We ran r2SCAN+rVV10 on B(NMe2)3 adsorbed on α-cristobalite SiO2(101) with 4.9 single silanols per nm² (coverage 0.61 per nm², intact) and found that its net Bader charge on the adsorbate is 0.10 e and its vacuum level shift on adsorption is -0.74 eV.

We ran r2SCAN+rVV10 on trisilylamine adsorbed on bare β-Ga2O3(010) (coverage 0.73 per nm², intact) (remark: the surface is metastable, as it has a lower form; at best metastable, as a reacted form is lower in r2SCAN+rVV10) and found that its net Bader charge on the adsorbate is 0.50 e and its vacuum level shift on adsorption is -0.21 eV.

When CH3NH* on NiSi(010) (Ni/Si termination, cell with b < a < c) is calculated with rev-vdW-DF2, the net Bader charge on the adsorbate is -0.75 e, the work function change on adsorption (one adsorbate per 1.16 nm²) is -0.62 eV and the highest harmonic wavenumber of the adsorbate is 3235 cm-1.

We ran rev-vdW-DF2 on CH3CC on Si-terminated CoSi2(111) and found that its net Bader charge on the adsorbate is -1.42 e, its work function change on adsorption (one adsorbate per 1.12 nm²) is -0.42 eV and its highest harmonic wavenumber of the adsorbate is 3014 cm-1.

When Ti(OMe)4 adsorbed on fluorinated α-Al2O3(0001), with 15.3 bridging F per nm² (coverage 0.73 per nm², intact) is calculated with r2SCAN+rVV10, the net Bader charge on the adsorbate is 0.04 e and the vacuum level shift on adsorption is -0.51 eV.

When CH3C(CH2)(CH3)N on Cl-precovered Mo(110) (7.1 Cl/nm²) (1.12 nm² cell) is calculated with rev-vdW-DF2 (remark: the layer rearranges into a higher form than its reference, and a lower one may exist), the net Bader charge on the adsorbate is -1.12 e, the work function change on adsorption is -0.18 eV and the highest harmonic wavenumber of the adsorbate is 3055 cm-1.

We ran rev-vdW-DF2 on CH3CH adsorbed on Si-terminated C49-TiSi2(021) (axes a < c < b) and found that its net Bader charge on the adsorbate is -1.03 e, its work function change on adsorption (one adsorbate per 1.36 nm²) is -0.12 eV and its highest harmonic wavenumber of the adsorbate is 2990 cm-1.

We ran rev-vdW-DF2 on CCHCHCCHC(C)O adsorbed on Rh(211) and found that its net Bader charge on the adsorbate is -1.20 e, its work function change on adsorption (one adsorbate per 1.07 nm²) is -0.32 eV and its highest harmonic wavenumber of the adsorbate is 3026 cm-1.

We ran r2SCAN+rVV10 on AsH3 on TiN(111) capped by 1 ML O in the N lattice sites of the next layer (coverage 1.08 per nm², intact) (remark: an idealized termination) and found that its net Bader charge on the adsorbate is 0.02 e and its work function change on adsorption is -0.03 eV.

When SiH2N(C(CH3)(NCH3))(CH3) adsorbed on Si-terminated IrSi(011) (axes b < a < c) is calculated with rev-vdW-DF2, the net Bader charge on the adsorbate is 0.38 e, the work function change on adsorption (one adsorbate per 1.57 nm²) is -1.24 eV and the highest harmonic wavenumber of the adsorbate is 3088 cm-1.

We ran r2SCAN+rVV10 on SiH3(NMe2) adsorbed on bare rutile SnO2(110) (coverage 0.78 per nm², intact) (remark: at best metastable, as a reacted form is lower in r2SCAN+rVV10) and found that its net Bader charge on the adsorbate is 0.44 e and its vacuum level shift on adsorption is -0.63 eV.

We ran r2SCAN+rVV10 on Si(OEt)4 adsorbed on bare Ru(0001) (coverage 0.99 per nm², intact) and found that its net Bader charge on the adsorbate is -0.08 e and its work function change on adsorption is -2.38 eV.